{"formula": "MgCd2O3", "sg": "P3m1", "case": "(11-20) surface, 6.9 Å film", "xc": "PBEsol", "conduction band minimum below the vacuum level [eV]": 4.61}
{"formula": "Ge6 Pb1 Sn1", "sg": "#156", "case": "Bi substitutional on Ge (site 4 of 6), 1 in 24", "xc": "PBEsol", "remark": "doubtful: it includes the strain energy of another functional's geometry", "substitution energy E_sub [eV]": 0.67}
{"formula": "CuAlNCl", "sg": "P3m1", "xc": "PBE+D3", "remark": "doubtful: it includes the strain energy of another functional's geometry", "ΔE_f [eV/atom]": -0.87}
{"formula": "Cd2 O7 Zn5", "sg": "#160", "case": "neutral vacant Zn site (site 3 of 5), 42-atom cell", "xc": "r2SCAN", "total spin magnetic moment of the cell [μ_B]": 1.998, "largest on-site spin moment [μ_B]": 0.342}
{"formula": "PtS2", "case": "sheet", "xc": "revTPSS", "conduction band minimum below the vacuum level [eV]": 4.48}
{"formula": "Ag2 Hg1 Sr1", "sg": "#63", "xc": "PET-OMAD-S (machine-learned potential)", "lowest zone-center optical phonon frequency (negative if imaginary) [cm^-1]": 43.24}
{"formula": "La1 Nb1 O8 Sc1 Ta1", "sg": "#8", "xc": "HSE06", "calculated VBM–CBM gap [eV]": 4.56}
{"formula": "Al1 As3 Ga2", "sg": "#44", "case": "(100) slab, 8.0 Å film", "xc": "r²SCAN+D3(BJ)-ATM", "γ_surf [J m⁻²]": 0.87}